Calculated properties

crystal & space group & case & method & remark & result \\
\hline
Mo2Ru3Ni & P-6m2 & (11-20) surface, 6.8 Å film & r2SCAN & doubtful & γ$_{surf}$ 2.65 J/m2 \\
Sr$_2$Ir$_2$Sn & C2/c, No. 15 & - & r2SCAN & - & ΔH$_f$ -0.56 eV/atom \\
In$_6$P$_2$As$_3$Sb & P1, No. 1 & S at the P position (S$_\text{P}$) (site 1 of 2), 1 in every 4 substituted & PBEsol & doubtful & substitutional energy -0.24 eV \\
SrYAgSSe$_2$ & Cmcm, No. 63 & - & r2SCAN & - & CBM effective mass 0.63 m_0 \\